Computed values

Ca3Ga2Ge4(010) surface (No. 12), slab thickness = 8.2 Å; HSE06 (remark: doubtful: it includes the strain energy of another functional's geometry); surface energy γ 0.85 J/m²
Hf4CoP(101) surface (No. 124), slab thickness = 4.0 Å; r2SCAN; surface energy γ 1.91 J/m²
Ta3Mo2Rh(010) surface (No. 65), slab thickness = 6.7 Å; r²SCAN+SOC (remark: doubtful: it includes the strain energy of another functional's geometry); surface energy γ 3.35 J/m²
YSc2N3(100) surface (No. 11), slab thickness = 16.9 Å; HSE06; surface energy γ 3.06 J/m²
HfPdIn(10-10) surface (No. 189), slab thickness = 13.1 Å; r2SCAN; surface energy γ 1.77 J/m²
KLuO2 (P63/mmc), (11-20) surface, 5.0 Å film; HISS+SOC (remark: doubtful: it includes the strain energy of another functional's geometry); surface energy γ 1.32 J/m²
Cs3Rb2I5(100) surface (No. 12), slab thickness = 7.6 Å; HISS (remark: doubtful: it includes the strain energy of another functional's geometry); surface energy γ 0.22 J/m²
Nb6PtGa(100) surface (No. 139), slab thickness = 7.1 Å; HSE06 (remark: doubtful: it includes the strain energy of another functional's geometry); surface energy γ 2.22 J/m²
Cu7GaSi2(100) surface (No. 139), slab thickness = 4.0 Å; r²SCAN+SOC (remark: doubtful: it includes the strain energy of another functional's geometry); surface energy γ 1.06 J/m²
RbKPt2O4(010) surface (No. 38), slab thickness = 9.5 Å; LDA (remark: doubtful: it includes the strain energy of another functional's geometry); surface energy γ 0.32 J/m²
YHf4Ru5 (P4/mmm), (101) surface, 12.7 Å film; r²SCAN+SOC (remark: doubtful: it includes the strain energy of another functional's geometry); surface energy γ 2.69 J/m²
CrRu2(100) surface (No. 62), slab thickness = 10.3 Å; PBEsol; surface energy γ 3.30 J/m²